Relaxed structures from a DFT study of a Ga vacancy near the interface of Al2O3 on Ga-terminated GaAs(001)

They can include metastable forms and reference structures, such as a clean host or a free molecule. Learned potentials proposed many of the starting structures, and made any amorphous part.

A periodic cell (Al112As96Ga111H4O190, charge +1), relaxed in HSE06:
513
Lattice="11.3358 11.3358 0 -11.3358 11.3358 0 -0.0466 0.1965 31.2178" pbc="T T T"
Ga 8.65 8.687 0.149
O 1.725 4.085 0.239
Ga -2.686 8.686 0.15
Ga -8.782 8.813 0.231
Ga 2.557 8.818 0.222
O 1.727 15.422 0.235
Ga -11.221 11.239 0.318
Ga 0.118 11.246 0.315
Ga -3.186 14.076 0.254
Ga 8.149 14.075 0.252
Ga -5.548 16.828 0.317
Ga 5.784 16.827 0.319
Ga -6.092 11.798 0.492
Ga 5.249 11.801 0.479
Ga 2.842 2.897 0.975
Ga 2.846 14.234 0.968
As -1.542 4.284 1.387
As -1.541 15.626 1.394
As 1.239 7.148 1.467
As -4.291 7.257 1.487
As 7.049 7.259 1.487
As 1.232 18.482 1.481
As -1.461 10.044 1.739
As 9.87 10.039 1.743
As -7.266 10.05 1.721
As 4.081 10.052 1.702
As -10.018 12.662 1.918
As 1.322 12.667 1.916
As -4.391 12.799 1.878
As 6.943 12.793 1.872
As 4.353 4.434 1.954
As 4.351 15.769 1.957
Ga -2.904 5.724 2.918
Ga -2.898 17.074 2.928
Ga -0.147 2.948 2.992
Ga 2.669 5.835 3.026
Ga -5.752 8.594 3.006
Ga 5.588 8.599 2.998
Ga -0.135 14.297 2.995
Ga 2.668 17.168 3.037
Ga -0.059 8.521 3.052
Ga -0.07 19.856 3.068
Ga -2.905 11.373 3.192
Ga 8.42 11.364 3.192
Ga -8.589 11.339 3.317
Ga 2.768 11.343 3.297
Ga -5.658 14.3 3.338
Ga 5.675 14.288 3.332
As 1.306 4.332 4.441
As -1.512 7.109 4.44
As 4.138 7.219 4.46
As 6.97 9.948 4.54
As -4.355 9.95 4.533
As -1.509 12.89 4.514
As 9.809 12.88 4.516
As 1.306 15.675 4.466
As -1.523 18.458 4.473
As 4.134 18.549 4.47
As -4.228 4.414 4.58
As 1.304 9.914 4.584
As -7.151 12.834 4.621
As 4.18 12.836 4.625
As -4.226 15.771 4.585
As 1.273 21.252 4.611
Ga 2.703 2.928 5.936
Ga -0.107 5.715 5.886
Ga 5.561 5.81 5.911
Ga -2.916 8.518 5.907
Ga 8.401 8.534 5.946
Ga -0.092 11.425 5.916
Ga -0.088 17.083 5.917
Ga 5.556 17.114 5.903
Ga 2.766 8.567 5.976
Ga -5.725 11.404 5.989
Ga 5.597 11.4 5.993
Ga 11.184 11.412 5.953
Ga -2.88 14.285 5.981
Ga 2.714 14.268 5.958
Ga 8.434 14.256 5.992
Ga 2.759 19.907 5.982
As 4.17 4.345 7.324
As 1.316 7.124 7.324
As -1.502 9.983 7.319
As 1.308 1.474 7.354
As -1.485 4.325 7.38
As -4.357 7.156 7.357
As 6.949 7.184 7.416
As -7.16 9.995 7.385
As 4.163 9.992 7.398
As 9.746 10.005 7.402
As 1.318 12.812 7.386
As 6.994 12.837 7.402
As -4.303 12.852 7.374
As -1.478 15.687 7.392
As 4.163 15.68 7.355
As 1.318 18.5 7.368
Ga 2.697 5.696 8.729
Ga -0.11 8.53 8.733
Ga -0.124 2.856 8.776
Ga -2.955 5.714 8.765
Ga -5.737 8.591 8.795
Ga -8.589 11.407 8.783
Ga -2.879 11.411 8.758
Ga 2.77 11.41 8.821
Ga 5.556 14.239 8.811
Ga -5.755 14.265 8.768
Ga -0.082 14.254 8.795
Ga -2.929 17.092 8.787
Ga 2.766 17.114 8.767
Ga -0.099 19.946 8.778
Ga 5.573 8.641 8.872
Ga 8.297 11.387 8.892
As 1.327 4.269 10.141
As 4.079 7.142 10.188
As -1.545 7.158 10.16
As 1.329 9.913 10.215
As -4.291 10.016 10.174
As -7.148 12.821 10.177
As -1.465 12.797 10.212
As 9.807 12.787 10.232
As -4.337 15.671 10.219
As 1.33 15.711 10.151
As 6.984 15.655 10.228
As 4.168 18.531 10.21
As -1.547 18.552 10.194
As 1.338 21.337 10.227
As 4.151 12.816 10.268
As 6.785 10.098 10.43
Ga -0.098 5.71 11.482
Ga -0.068 17.14 11.548
Ga 2.735 2.875 11.562
Ga -5.74 5.797 11.626
Ga 5.566 5.77 11.633
Ga -2.902 8.606 11.613
Ga 8.384 8.667 11.607
Ga -5.698 11.419 11.593
Ga -2.926 14.193 11.633
Ga 8.371 14.186 11.638
Ga 2.704 14.293 11.559
As 2.829 8.621 11.73
Ga -0.022 11.427 11.683
Ga 11.271 11.425 11.66
Ga 2.766 19.933 11.674
Ga 5.212 11.446 12.087
As -1.457 4.306 12.933
As 4.149 4.295 12.943
As -1.412 15.632 12.917
As 1.304 7.09 12.957
As 6.99 7.235 13.032
As -4.35 7.265 13.047
As -7.083 10.037 13.036
As 4.148 15.686 12.958
As 1.368 1.522 13.063
As -1.436 9.966 13.051
As 9.866 9.977 13.064
As -4.329 12.783 13.103
As 1.45 12.834 13.055
As 1.327 18.471 13.051
As 6.974 12.818 13.155
Ga 3.29 11.473 14.124
Ga -2.814 5.808 14.247
Ga -2.817 17.063 14.258
Ga -0.048 2.997 14.442
Ga 2.803 5.686 14.391
Ga -8.45 11.489 14.442
Ga -5.834 14.259 14.413
Ga -0.01 14.295 14.436
Ga 5.534 14.356 14.445
Ga 2.796 17.058 14.447
Ga 0.069 8.642 14.489
Ga -2.872 11.314 14.495
Ga 8.462 11.359 14.495
Ga -0.02 19.931 14.496
Ga -5.782 8.63 14.591
Ga 5.797 8.405 14.834
As -4.305 4.515 15.605
As 1.819 10.012 15.631
As -4.32 15.752 15.58
As -1.429 7.095 15.809
As -9.75 9.96 15.789
As -1.405 12.802 15.792
As 9.891 12.853 15.819
As -1.474 18.372 15.825
As 1.389 4.338 15.945
As 3.982 7.22 15.851
As 4.151 12.998 15.949
As 1.389 15.656 15.95
As 4.01 18.565 15.894
As -7.212 12.973 15.998
As -4.234 9.965 16.075
As 7.165 9.995 16.138
Ga 0.38 11.525 16.887
Ga -3.063 14.201 16.894
Ga 8.236 14.263 16.9
Ga 5.656 5.838 17.007
Ga -11.096 11.535 16.983
Ga -5.699 5.873 17.054
Ga -5.501 11.736 17.238
Ga 5.823 11.787 17.227
Ga 0.202 6.002 17.326
Ga -3.101 8.055 17.334
Ga 0.194 17.313 17.332
Ga -3.082 19.328 17.372
Ga 2.408 2.722 17.612
Ga 2.427 14.074 17.591
Ga 2.66 8.667 17.696
Ga 2.658 19.931 17.705
O 6.68 7.165 17.941
O 0.95 7.716 17.883
O -4.307 13.109 17.882
O 7.025 13.135 17.891
O 0.916 19.022 17.912
O -4.647 7.208 17.954
H 5.043 16.139 18.044
H -6.391 16.174 17.972
O -10.025 12.578 18.188
O 1.355 12.579 18.155
O -0.07 10.41 18.338
O -2.605 15.028 18.45
O -0.151 21.749 18.438
O -2.611 3.711 18.469
O 4.338 8.411 18.611
O -7.011 8.399 18.656
O -6.525 11.24 18.703
O 4.822 11.255 18.692
O -1.881 8.035 18.843
Al -0.201 8.722 18.788
Al -0.21 20.044 18.827
O -0.058 5.097 18.917
O -0.063 16.42 18.924
O -1.887 19.34 18.875
O 2.855 3.885 19.002
O 2.859 15.225 18.998
O -8.998 9.988 19.217
O 2.371 10.004 19.197
Al 5.817 7.619 19.537
Al 1.151 11.308 19.522
Al -3.779 13.778 19.496
Al 7.567 13.788 19.506
Al -5.5 7.634 19.551
Al -10.201 11.296 19.561
Al -1.291 3.891 19.688
Al -1.295 15.221 19.684
Al -7.296 9.755 19.802
Al 4.081 9.763 19.78
Al 1.392 4.764 20.133
Al -6.113 12.129 20.127
Al 5.234 12.139 20.12
O -4.948 15.124 20.054
O 6.397 15.125 20.081
Al -6.948 15.379 20.104
Al 4.399 15.385 20.091
Al 1.395 16.093 20.133
O 4.922 6.05 20.209
O 4.944 17.406 20.237
O -2.183 2.316 20.314
O 0.358 3.183 20.346
O 1.893 6.604 20.285
O -4.402 12.1 20.321
O 6.943 12.103 20.321
O -2.199 13.661 20.319
O 0.355 14.509 20.345
O 1.897 17.936 20.293
O -3.97 6.921 20.394
O -5.255 9.316 20.447
O 6.086 9.32 20.415
O -3.993 18.251 20.391
Al -2.433 7.704 20.565
O 0.003 8.613 20.565
Al -2.451 19.025 20.593
O -0.005 19.936 20.599
O -0.438 11.285 20.718
O -6.971 13.571 20.71
O 4.366 13.573 20.699
Al -4.099 5.213 20.81
O 10.911 11.283 20.782
Al -4.105 16.538 20.802
O -2.283 4.925 20.863
O -2.29 16.265 20.852
Al 3.478 6.696 21.041
O -9.469 12.23 20.999
O 1.866 12.219 20.987
Al 3.483 18.038 21.047
O 3.876 8.44 21.137
O -2.582 9.382 21.091
O 8.747 9.372 21.107
O -7.489 8.453 21.17
Al -3.992 10.507 21.208
Al 7.344 10.508 21.203
O -7.048 11.023 21.191
O 4.3 11.023 21.179
O 3.083 4.657 21.28
Al -1.589 12.461 21.337
O 3.092 15.992 21.275
Al 0.579 7.084 21.403
Al 9.748 12.463 21.356
Al 0.587 18.411 21.416
O 0.312 5.304 21.645
Al -0.914 9.812 21.569
O 0.306 16.635 21.644
Al -0.924 21.139 21.597
Al 0.905 2.215 21.666
Al 0.908 13.54 21.66
Al -7.943 12.525 21.833
Al 3.396 12.521 21.817
O -1.424 7.155 22.032
O -1.445 18.479 22.053
Al 5.035 9.27 22.25
O -2.755 11.581 22.223
O 8.579 11.578 22.229
Al -6.302 9.275 22.259
Al -1.337 5.274 22.39
Al -1.342 16.605 22.389
O -4.57 5.213 22.527
O -4.582 16.535 22.516
O -0.56 1.857 22.617
O -0.558 13.171 22.607
O 2.173 2.737 22.818
O -4.852 10.332 22.844
O 6.483 10.324 22.835
O 2.174 14.071 22.809
O 3.556 6.565 22.908
O 3.556 17.893 22.915
Al 2.984 4.477 23.037
O 1.062 7.691 23.008
O -5.287 7.877 23.043
O 6.05 7.871 23.035
Al 2.993 15.812 23.031
O 1.06 19.018 23.022
O -2.309 3.863 23.314
Al -5.938 6.19 23.33
Al 5.394 6.186 23.33
O -0.568 9.701 23.302
O -4.659 13.445 23.27
O 6.682 13.449 23.267
O -2.31 15.189 23.301
O -0.58 21.021 23.33
O -7.344 12.187 23.467
O 3.996 12.187 23.453
Al -4.102 15.13 23.508
Al 7.235 15.137 23.51
O -7.604 9.405 23.609
O 3.729 9.406 23.587
O -6.705 15.718 23.623
O 4.64 15.715 23.618
Al -0.672 7.633 23.816
Al 2.653 7.925 23.792
Al -3.666 11.682 23.755
Al 7.669 11.682 23.758
Al -0.677 18.958 23.829
Al 2.656 19.256 23.797
Al -1.493 2.462 23.998
O -0.7 5.837 24.018
Al -1.491 13.788 23.985
O -0.701 17.161 24.021
Al -4.189 8.861 24.1
Al 7.145 8.859 24.095
O -9.844 12.018 24.277
O 1.498 12.019 24.268
Al -5.993 12.948 24.287
Al 5.343 12.954 24.276
Al 3.087 10.896 24.446
Al 0.387 10.664 24.468
Al -8.251 10.894 24.461
O 2.034 15.769 24.548
Al 0.385 21.997 24.48
Al 1.537 2.566 24.611
O 2.025 4.438 24.553
O -3.079 10.189 24.568
O 8.25 10.188 24.57
Al 1.541 13.903 24.603
O -2.558 7.813 24.683
O -2.559 19.146 24.686
O -2.568 12.732 24.834
O 8.768 12.73 24.838
O -0.175 14.419 24.941
O -0.176 3.089 24.953
O -9.566 9.687 25.017
O 1.775 9.686 25.001
O -6.031 6.287 25.082
O 5.306 6.287 25.081
O -4.904 11.828 25.215
O 6.428 11.831 25.208
O 6.82 15.55 25.157
O -4.515 15.552 25.153
Al -0.467 4.809 25.388
Al -6.323 15.793 25.411
Al 5.012 15.793 25.409
Al -0.468 16.135 25.39
O 2.323 7.183 25.462
Al -1.847 9.38 25.505
O -6.653 13.984 25.52
O 4.678 13.983 25.511
O 2.324 18.515 25.468
Al -1.85 20.715 25.504
O -0.308 8.185 25.554
O -5.215 8.956 25.631
O 6.116 8.955 25.624
O -0.312 19.508 25.568
O -0.719 10.775 25.822
O -0.725 22.109 25.829
O -7.34 11.397 25.937
O 3.994 11.394 25.926
Al 2.241 5.461 26.007
Al 2.243 16.791 26.006
Al 1.339 8.468 26.22
Al 1.337 19.796 26.229
O -1.943 5.132 26.323
Al -5.481 7.333 26.347
Al 5.857 7.333 26.346
O -1.944 16.463 26.325
O 2.025 2.296 26.372
Al -5.685 10.523 26.378
Al 5.65 10.524 26.368
Al -3.541 12.483 26.415
Al 7.793 12.485 26.415
O 2.023 13.63 26.366
Al -2.376 7.096 26.498
Al -2.373 18.432 26.499
O 3.75 4.871 26.636
Al -7.633 13.066 26.602
Al 3.701 13.062 26.592
O 3.752 16.203 26.636
Al -3.73 4.569 26.715
O 0.623 5.234 26.725
Al -3.729 15.904 26.712
O 0.625 16.559 26.724
O -3.995 6.504 26.821
O -3.994 17.839 26.82
O -3.419 14.112 27.034
O 7.919 14.113 27.035
O -2.454 8.907 27.095
O -2.456 20.241 27.097
O -6.726 7.237 27.587
O 4.61 7.237 27.584
Al -0.801 11.083 27.552
Al 10.532 11.08 27.557
O -4.658 11.492 27.616
O 6.677 11.492 27.608
O 2.082 9.019 27.744
Al 0.855 2.293 27.769
O 4.825 9.839 27.841
O -2.264 12.017 27.795
O 9.069 12.015 27.799
Al 0.856 13.632 27.764
O -5.296 15.865 27.781
O 6.04 15.865 27.785
O 2.082 20.349 27.753
O -6.511 9.837 27.85
O -0.667 3.16 27.984
O -1.385 6.914 27.984
O -10.646 11.887 28.024
O 0.692 11.889 28.02
O -0.668 14.494 27.982
O -1.387 18.246 27.988
Al -0.935 5.171 28.081
Al -0.939 16.503 28.084
O -6.995 13.01 28.219
O 4.342 13.01 28.209
Al 4.497 5.539 28.252
Al 4.497 16.874 28.252
Al -2.327 2.654 28.421
Al -7.597 8.538 28.393
Al 3.739 8.542 28.384
Al -2.328 13.985 28.42
O -0.331 9.698 28.51
O -0.332 21.03 28.514
O -2.723 4.513 28.727
O -2.723 15.845 28.728
Al -1.677 8.541 28.758
Al -6.512 11.313 28.771
Al 4.828 11.316 28.76
Al -1.679 19.875 28.759
Al -9.918 10.348 28.916
Al 1.419 10.352 28.911
O 1.852 2.831 29.115
O 3.024 5.371 29.104
O 1.854 14.169 29.109
O 3.02 16.713 29.099
Al -3.652 11.452 29.215
Al 7.688 11.453 29.209
Al -4.398 4.856 29.275
O -8.321 11.286 29.286
O 3.019 11.287 29.279
Al -4.398 16.191 29.273
Al -8.212 13.045 29.529
Al 3.126 13.047 29.521
O 0.089 5.336 29.574
O 0.086 16.671 29.576
O -5.667 6.02 29.727
O 5.671 6.021 29.725
O -2.922 9.839 29.712
O 8.414 9.839 29.711
Al 1.706 4.57 29.782
Al 1.705 15.908 29.779
O -3.051 13.181 29.873
O 8.286 13.183 29.872
O -7.838 8.477 30.068
O 3.497 8.478 30.058
O -5.338 11.449 30.088
O 6.001 11.451 30.077
H -0.584 0.952 30.408
H -0.581 12.296 30.406
O -1.567 7.715 30.461
O -1.567 19.05 30.462
O 1.169 10.147 30.697
O 1.166 21.477 30.702
O -4.435 15.561 30.91
O 6.9 15.56 30.911
O 3.919 13.297 31.049
Ga -0.492 6.247 31.127
O -7.421 13.293 31.058
Ga -0.492 17.583 31.129
